DFT results

We ran PET-MAD-S 1.6 (machine-learned potential) on monoclinic Lu4In2C3At6 in C2/m, no. 12 (remark: doubtful: it includes the strain energy of another functional's geometry) and found that its formation enthalpy is -0.65 eV/atom.
We ran PBEsol on Ti3VCo4 in P4/mmm and found that its magnetization M is 0.54 μ_B/atom.
When the monoclinic La6NSe3S2 (010) surface in C2/m, no. 12 (slab thickness = 6.1 Å) is calculated with HSE06 (remark: doubtful: it includes the strain energy of another functional's geometry), the surface energy per unit area is 0.87 J m⁻².
When monoclinic Rh2CoRu5Ni4 in Cm, no. 8 is calculated with r2SCAN, the mean density of states in a window of roughly ±0.4 eV centred on EF is 1.191 states/eV per atom, the spin polarization around the Fermi energy is -7.13 % and the largest single-site spin moment (m_max) is 1.980 Bohr magnetons.
When the trigonal HgBi2 (0001) surface in P-3m1, no. 164 (slab thickness = 10.7 Å) is calculated with r2SCAN, the mean density of states in a window of roughly ±0.2 eV centred on EF is 0.894 states/eV per atom.
When the Bi_Sb defect in orthorhombic Y3SbO7 in Cmcm, no. 63 (1 out of 4) is calculated with RS-DDH, the calculated widest gap in the density of states around EF is 4.431 eV and the calculated energy gap between occupied and unoccupied states is 4.431 eV.
When the (100) surface of Ru3CoAl4 in I4/mmm (6.2 Å film) is calculated with vdW-DF-cx, the magnetization M is 0.12 μ_B/atom.
We ran r2SCAN+rVV10 on the cubic Ni6BSn2 (111) surface in Fm-3m, no. 225 (slab thickness = 8.7 Å) and found that its calculated bandgap is 0.00 eV.
When the orthorhombic HfTi2Sb (001) surface in Cmcm, no. 63 (slab thickness = 7.8 Å) is calculated with r2SCAN, the mean density of states in a window of roughly ±0.2 eV centred on EF is 1.222 states/eV per atom.
We ran HSE06 on As substituting for S (site 2 of 2) in a sheet of ZrS2I2 (1 in 12) and found that its EA is 4.84 eV.
When the As_Ge defect in tetragonal HfGeO4 in I4_1/a, no. 88 (dopant: As, 25%) is calculated with HSE03, the calculated widest gap in the density of states around EF is 2.711 eV, the calculated energy gap between occupied and unoccupied states is 1.422 eV, the net spin magnetic moment per cell is 1 Bohr magnetons and the largest single-site spin moment (m_max) is 0.188 Bohr magnetons.
We ran PBEsol on a (100) film of ZrPd2Zn2 (about 11 Å thick (on the ordered crystal's own axes), with Pt for the outermost Pd) and found that its mean nearest-neighbor separation is 2.606 Å, its vertical height h between the lowest and highest atoms is 9.505 Å and its nearest-neighbour separation between a substitutional atom and the host film is 2.576 Å.
We ran BEEF-vdW on Si8Se3S in Cm and found that its volume is 24.1 Å³/atom.
When Ga substituting for Zn (site 2 of 2) in BaPdZn2 in R3m (1 in 16) is calculated with AM05 (remark: doubtful: it includes the strain energy of another functional's geometry), the ΔE_sub is -0.32 eV.
We ran r2SCAN on the (110) surface of Sr2Ru3O8 in C2/m (5.4 Å film) and found that its EA is 3.45 eV.
We ran LDA on the neutral V_O defect in monoclinic Zr6C3O2 in C2/m, no. 12 (33-atom supercell, referenced to the pure elements) (remark: doubtful: it includes the strain energy of another functional's geometry) and found that its energy of formation is 6.10 eV.